Calculations on ScAlCO (space group P63mc, #186) with r2SCAN's bands fitted to HSE06's (with spin-orbit coupling) yield a band gap used in the calculation (HSE06 with spin-orbit coupling) of 2.17 eV. With r2SCAN's bands fitted to HSE06's (with spin-orbit coupling), we obtain for Ga8O5(BO4)(BO3)3 (space group Cm, #8) a band gap used in the calculation (HSE06 with spin-orbit coupling) of 4.82 eV. With r2SCAN's bands fitted to HSE06's (with spin-orbit coupling), we obtain for GaCl2 (space group Pnna) a band gap used in the calculation (HSE06 with spin-orbit coupling) of 4.81 eV. With r2SCAN's bands fitted to HSE06's (with spin-orbit coupling), we obtain for Ta2Se9 (space group P-1, #2) a band gap used in the calculation (HSE06 with spin-orbit coupling) of 1.20 eV. Calculations on BaGe2O5 (space group Cmce, #64) with r2SCAN's bands fitted to HSE06's (with spin-orbit coupling) yield a band gap used in the calculation (HSE06 with spin-orbit coupling) of 3.97 eV. With r2SCAN's bands fitted to HSE06's (with spin-orbit coupling), we obtain for KAlTe2 (space group I4/mcm, #140) a band gap used in the calculation (HSE06 with spin-orbit coupling) of 2.26 eV. Calculations on Ba3W2O9 (space group R-3c, #167) with r2SCAN's bands fitted to HSE06's (with spin-orbit coupling) yield a band gap used in the calculation (HSE06 with spin-orbit coupling) of 4.98 eV. Calculations on ordered Sr0.5Ca0.5O2 (space group C2, #5) with r2SCAN's bands fitted to HSE06's (with spin-orbit coupling) yield a band gap used in the calculation (HSE06 with spin-orbit coupling) of 5.08 eV. Calculations on Ca2P2Se6 (space group P21/c) (temperature: 300, bands: hse06, carriers: electrons, doping: 19) with r2SCAN's bands fitted to HSE06's (with spin-orbit coupling) yield a band gap used in the calculation (HSE06 with spin-orbit coupling) of 3.16 eV. Calculations on Fe3Al2Si3 (space group P-1, #2) with r2SCAN's bands fitted to HSE06's (with spin-orbit coupling) yield a band gap used in the calculation (HSE06 with spin-orbit coupling) of 1.00 eV. With r2SCAN's bands fitted to HSE06's (with spin-orbit coupling), we obtain for Cu2BeGeS4 (space group I-42m, #121) a band gap used in the calculation (HSE06 with spin-orbit coupling) of 1.64 eV. With r2SCAN's bands fitted to HSE06's (with spin-orbit coupling), we obtain for ordered Mg0.25Cd0.25Zn0.5Te (space group I-4, #82) (temperature: 900, bands: hse06, carriers: holes, doping: 19) a band gap used in the calculation (HSE06 with spin-orbit coupling) of 1.97 eV. Calculations on BeZnSi2P4 (space group I-4, #82) with r2SCAN's bands fitted to HSE06's (with spin-orbit coupling) yield a band gap used in the calculation (HSE06 with spin-orbit coupling) of 1.95 eV. With r2SCAN's bands fitted to HSE06's (with spin-orbit coupling), we obtain for Lu2UO6 (space group P321, #150) (temperature: 900, bands: hse06, carriers: electrons, doping: 19) a band gap used in the calculation (HSE06 with spin-orbit coupling) of 3.53 eV. With r2SCAN's bands fitted to HSE06's (with spin-orbit coupling), we obtain for Ba3ThSe7 (space group Imm2, #44) a band gap used in the calculation (HSE06 with spin-orbit coupling) of 1.72 eV. Calculations on Li2MgGeO4 (space group Pc) with r2SCAN's bands fitted to HSE06's (with spin-orbit coupling) yield a band gap used in the calculation (HSE06 with spin-orbit coupling) of 5.90 eV. Calculations on ZnGa2GeN4 (space group Pmn21, #31) (temperature: 600, bands: hse06, carriers: holes, doping: 19) with r2SCAN's bands fitted to HSE06's (with spin-orbit coupling) yield a band gap used in the calculation (HSE06 with spin-orbit coupling) of 3.24 eV. With r2SCAN's bands fitted to HSE06's (with spin-orbit coupling), we obtain for Au2InGaO4 (space group P-3m1) a band gap used in the calculation (HSE06 with spin-orbit coupling) of 0.81 eV. With r2SCAN's bands fitted to HSE06's (with spin-orbit coupling), we obtain for Cu2MgSiSe4 (space group Pmn21, #31) a band gap used in the calculation (HSE06 with spin-orbit coupling) of 2.07 eV. Calculations on Ba2ZnSb2 (space group Ibam) with r2SCAN's bands fitted to HSE06's (with spin-orbit coupling) yield a band gap used in the calculation (HSE06 with spin-orbit coupling) of 0.59 eV. With r2SCAN's bands fitted to HSE06's (with spin-orbit coupling), we obtain for kesterite Cu2BeSnSe4 a band gap used in the calculation (HSE06 with spin-orbit coupling) of 1.12 eV. With r2SCAN's bands fitted to HSE06's (with spin-orbit coupling), we obtain for CdAlBiTe (space group R3m) a band gap used in the calculation (HSE06 with spin-orbit coupling) of 0.08 eV. Calculations on CdAlSbTe (space group R3m, #160) (temperature: 600, bands: hse06, carriers: electrons, doping: 19) with r2SCAN's bands fitted to HSE06's (with spin-orbit coupling) yield a band gap used in the calculation (HSE06 with spin-orbit coupling) of 1.52 eV. With r2SCAN's bands fitted to HSE06's (with spin-orbit coupling), we obtain for Mg2NbN3 (space group P21/c) (temperature: 600, bands: hse06, carriers: holes, doping: 19) a band gap used in the calculation (HSE06 with spin-orbit coupling) of 2.29 eV. With r2SCAN's bands fitted to HSE06's (with spin-orbit coupling), we obtain for Cu2CdGeTe2S2 (space group C2, #5) a band gap used in the calculation (HSE06 with spin-orbit coupling) of 1.02 eV. With r2SCAN's bands fitted to HSE06's (with spin-orbit coupling), we obtain for In2SiTe (space group I-42d) a band gap used in the calculation (HSE06 with spin-orbit coupling) of 1.15 eV. Calculations on ordered Mg0.25Hg0.75S (space group I-42m, #121) (temperature: 900, bands: hse06, carriers: holes, doping: 19) with r2SCAN's bands fitted to HSE06's (with spin-orbit coupling) yield a band gap used in the calculation (HSE06 with spin-orbit coupling) of 1.38 eV. With r2SCAN's bands fitted to HSE06's (with spin-orbit coupling), we obtain for ZnSe (space group P6222) a band gap used in the calculation (HSE06 with spin-orbit coupling) of 1.84 eV. With r2SCAN's bands fitted to HSE06's (with spin-orbit coupling), we obtain for K2GeSe3 (space group P-1, #2) a band gap used in the calculation (HSE06 with spin-orbit coupling) of 2.60 eV. Calculations on AgAlGeTe4 (space group I-4, #82) with r2SCAN's bands fitted to HSE06's (with spin-orbit coupling) yield a band gap used in the calculation (HSE06 with spin-orbit coupling) of 0.88 eV. Calculations on ZnIn3AsSe4 (space group P1) with r2SCAN's bands fitted to HSE06's (with spin-orbit coupling) yield a band gap used in the calculation (HSE06 with spin-orbit coupling) of 1.56 eV. Calculations on Cu2CdSiSe3S (space group Cm, #8) with r2SCAN's bands fitted to HSE06's (with spin-orbit coupling) yield a band gap used in the calculation (HSE06 with spin-orbit coupling) of 1.65 eV.